Computed values

YScIn2N4 [P4/mmm] (+3.6% biaxial strain in the (001) plane, other dimensions held) was studied in r2SCAN, where its strain energy equals 39.51 meV per atom and its average in-plane normal stress (+ tensile, − compressive) equals 12.12 GPa.

Within PBEsol, tetragonal tantalum monoarsenide [I4_1md] (+1% uniaxial strain along [001]) is found to have a strain energy of 0.943 meV per atom and a σ_uniaxial (tensile > 0) of 1.666 GPa.

orthorhombic strontium zirconium trioxide [Pnma] (+2% biaxial strain in the (001) plane) was studied in rigid-ion Morse (force field), where its strain energy equals 9.935 meV per atom and its average in-plane normal stress (+ tensile, − compressive) equals 5.567 GPa.

Within mBEEF, beta-cristobalite silicon(IV) oxide [I-42d] (+2% uniaxial strain along [110]) is found to have a strain energy of 0.859 meV per atom and a σ_uniaxial (tensile > 0) of 1.161 GPa.

tetragonal ordered CdSe0.5Te0.5 [P-4m2] (-1.5% uniaxial strain along [001]) was studied in Stillinger-Weber (force field), where its strain energy equals 1.079 meV per atom and its σ_uniaxial (tensile > 0) equals -0.757 GPa.

rhombohedral Y6BiO12 [R-3] (-4.5% biaxial strain in the (11-20) plane, other dimensions held) was studied in MACE-MPA-0 (machine-learned potential), where its strain energy equals 62.88 meV per atom and its average in-plane normal stress (+ tensile, − compressive) equals -17.23 GPa.

RuCo2NiSi8 [P4/mmm] (+3% biaxial strain in the (001) plane, other dimensions held) was studied in GFN1-xTB (tight binding) (remark: doubtful: it relaxed to a cell whose proportions differ from the given one's by over 8%), where its strain energy equals 23.00 meV per atom and its average in-plane normal stress (+ tensile, − compressive) equals 7.498 GPa.

Within PBEsol, cubic In4BiSb3 [P-43m] (+2.4% uniaxial strain along [001]) is found to have a strain energy of 1.955 meV per atom and a σ_uniaxial (tensile > 0) of 0.801 GPa.

rhombohedral CaIn2SnO6 [R3] (+0.75% biaxial strain in the (10-10) plane) was studied in r2SCAN, where its strain energy equals 1.068 meV per atom and its average in-plane normal stress (+ tensile, − compressive) equals 1.746 GPa.

SiGe [Pmma] (+4.5% biaxial strain in the (010) plane, other dimensions held) was studied in Tersoff (force field), where its strain energy equals 51.78 meV per atom and its average in-plane normal stress (+ tensile, − compressive) equals 7.839 GPa.

rhombohedral ordered In0.5Al0.5P0.5As0.5 [R3m] (+1% biaxial strain in the (0001) plane) was studied in GFN1-xTB (tight binding), where its strain energy equals 1.754 meV per atom and its average in-plane normal stress (+ tensile, − compressive) equals 1.180 GPa.

Within LDA, AlN [F-43m] (+1.5% uniaxial strain along [111]) is found to have a strain energy of 3.009 meV per atom and a σ_uniaxial (tensile > 0) of 6.425 GPa.

Within GFN1-xTB (tight binding), InAl2PAs2 [P3m1] (-1% uniaxial strain along [0001]) is found to have a strain energy of 0.662 meV per atom and a σ_uniaxial (tensile > 0) of -0.878 GPa.

tetragonal ordered AlP0.5As0.5 [P-4m2] (-3% biaxial strain in the (110) plane, other dimensions held) was studied in PBEsol, where its strain energy equals 23.14 meV per atom and its average in-plane normal stress (+ tensile, − compressive) equals -6.046 GPa.

Pd4Se [P-421c] (+2.4% uniaxial strain along [001]) was studied in PET-OMAD-S (machine-learned potential), where its strain energy equals 2.084 meV per atom and its σ_uniaxial (tensile > 0) equals 1.713 GPa.

Within MACE-MPA-0 (machine-learned potential), monoclinic SrInClBr2 [P2_1/m] (+1.2% biaxial strain in the (001) plane) is found to have a strain energy of 0.731 meV per atom and an average in-plane normal stress (+ tensile, − compressive) of 0.260 GPa.

Within MEAM (force field), 3C-SiC [F-43m] (+1.5% biaxial strain in the (111) plane) is found to have a strain energy of 6.475 meV per atom and an average in-plane normal stress (+ tensile, − compressive) of 6.569 GPa.

stannite-type Cu2CdSnTe4 (+1.6% uniaxial strain along [001], other dimensions held) was studied in PBEsol, where its strain energy equals 1.586 meV per atom and its σ_uniaxial (tensile > 0) equals 1.070 GPa.

Within rVV10, tetragonal Bi2OS2 [P4/nmm] (+2.25% shear strain between [001] and [100]) is found to have a strain energy of 0.470 meV per atom and a τ_shear of 0.293 GPa.

Within r2SCAN+D3(BJ), orthorhombic BeCdSeTe [Pmm2] (+0.5% biaxial strain in the (100) plane) is found to have a strain energy of 0.460 meV per atom and an average in-plane normal stress (+ tensile, − compressive) of 0.578 GPa.

tetragonal ordered Zn2AsI0.5Br0.5 [I-4] (+0.8% biaxial strain in the (100) plane) was studied in LDA, where its strain energy equals 0.514 meV per atom and its average in-plane normal stress (+ tensile, − compressive) equals 0.416 GPa.

cubic ordered Mg0.75Cd0.25Te [P-43m] (-1% uniaxial strain along [111]) was studied in r2SCAN, where its strain energy equals 0.555 meV per atom and its σ_uniaxial (tensile > 0) equals -0.490 GPa.

Within r2SCAN+rVV10, rhombohedral ordered Ga0.75Al0.25N [R3m] (+1.6% uniaxial strain along [11-20]) is found to have a strain energy of 2.623 meV per atom and a σ_uniaxial (tensile > 0) of 4.705 GPa.

Within r2SCAN, stannite Cu2CdSnS4 [I-42m] (+3.6% uniaxial strain along [100], other dimensions held) is found to have a strain energy of 7.705 meV per atom and a σ_uniaxial (tensile > 0) of 3.180 GPa.

Within PET-OMat-S+D3(BJ) (machine-learned potential), cubic ordered Ga0.25Al0.75As [P-43m] (+1.5% biaxial strain in the (001) plane) is found to have a strain energy of 3.346 meV per atom and an average in-plane normal stress (+ tensile, − compressive) of 1.547 GPa.

Within LDA, Janus SnSSe (+3% uniaxial strain along [11-20]) is found to have a strain energy of 6.003 meV per atom and a σ_uniaxial (tensile > 0) of 2.774 GPa.

Within WC, galena (PbS) [Fm-3m] (+1% biaxial strain in the (111) plane) is found to have a strain energy of 1.333 meV per atom and an average in-plane normal stress (+ tensile, − compressive) of 0.821 GPa.

orthorhombic ordered Cd0.4Hg0.6S0.6Se0.4 [Imm2] (+2.4% biaxial strain in the (001) plane, other dimensions held) was studied in PET-OMat-S (machine-learned potential), where its strain energy equals 9.416 meV per atom and its average in-plane normal stress (+ tensile, − compressive) equals 2.120 GPa.

Within r2SCAN+rVV10, BeO [P42/mnm] (+2% biaxial strain in the (110) plane) is found to have a strain energy of 7.716 meV per atom and an average in-plane normal stress (+ tensile, − compressive) of 9.371 GPa.

rhombohedral ordered TlGaSe1.5Te0.5 [R3m] (+2.4% biaxial strain in the (0001) plane, other dimensions held) was studied in PET-OMat-S+D3(BJ) (machine-learned potential), where its strain energy equals 8.077 meV per atom and its average in-plane normal stress (+ tensile, − compressive) equals 1.763 GPa.

trigonal InGa5P5Sb [P3m1] (+1.2% biaxial strain in the (0001) plane) was studied in r2SCAN, where its strain energy equals 3.425 meV per atom and its average in-plane normal stress (+ tensile, − compressive) equals 1.988 GPa.

Within SevenNet-l3i5+D3(BJ) (machine-learned potential), monoclinic Cu2HgTiSSe3 [Cm] (+4.5% shear strain between [001] and [010]) is found to have a strain energy of 1.630 meV per atom and a τ_shear of 0.517 GPa.